compound & space group & system & method & remark & result \\
\hline
(11-20)-oriented Cs2PdTeO6 surface & P-3m1 & 9.6 Å film & r2SCAN & - & ionization potential 6.23 eV \\
FeZrBr6 & C2/m & Te on the Br site (site 2 of 2), 1 in 24 & TASK & - & net spin moment of the cell 1 μB \\
PbCdOCl2 & P21/c & - & PBEsol & - & bulk modulus 28 GPa \\
Cd4ZnO5 & R3m & - & PBEsol & - & elastic constant C44 13.23 GPa; Poisson's ratio (Hill average) 0.423; longitudinal speed of sound in a polycrystal 4.495 km/s; transverse speed of sound in a polycrystal 1.639 km/s; elastic Debye temperature 223.8 K \\
(11-20)-oriented CdZn3Se2Te2 surface & R3m & 10.5 Å film & r2SCAN & - & electron affinity 3.73 eV \\
Mn12Si3Ge & Pm-3m & - & PBEsol & doubtful & volume 10.9 Å³ per atom \\
ZrCo3Si2 & P6/mmm & neutral antisite Co on the Zr sublattice, 36-atom cell & r2SCAN & - & density of states within about 0.4 eV of the Fermi level 0.592 states/eV per atom; spin polarisation near the Fermi level -10.15 %; net spin moment of the cell 2.215 μB; largest spin moment on one atom 1.904 μB \\
Zn2SSe & Pmc21 & neutral Se vacancy (site 2 of 2), 32-atom cell, from the pure elements & PBEsol & - & defect formation energy 3.20 eV \\
(11-20)-oriented Cd2HgS3 surface & P3m1 & 8.3 Å film & SCAN & - & ionization potential 6.10 eV \\
(110)-oriented Mg4ZrZn5 surface & P4/mmm & 9.1 Å film & PBEsol & - & surface energy 1.01 J/m² \\
CaMnF6 & C2/m & (010) surface, 8.6 Å film & r²SCAN+rVV10 & doubtful: it includes the strain energy of another functional's geometry & surface energy 0.70 J/m² \\
ilmenite-type ZnSnO3 & R-3 & (11-20) surface, 8.0 Å film & PBEsol & - & electron affinity 5.61 eV \\
Ca2Au3InGa4 & P-4m2 & Cd substituting for Ga (site 1 of 3), 12.5% Cd & PBEsol & - & density of states within about 0.4 eV of the Fermi level 0.414 states/eV per atom \\
AgTlGeF6 & F-43m & neutral Ge-on-Ag antisite, 36-atom cell & WC & - & calculated widest gap near the Fermi level 3.029 eV; calculated gap between filled and empty levels 0.000 eV \\
Hf2InAl & P4/mmm & - & r2SCAN & - & bulk modulus 112 GPa \\
Pd2Ni2GeSi & P4mm & neutral antisite Si on the Pd sublattice (next to 4 Ge, 4 Ni, 4 Pd and 1 Si), 24-atom cell & r2SCAN & - & mean outward shift of the defect site's first shell of neighbours 0.030 Å; largest shift of a host atom 0.405 Å \\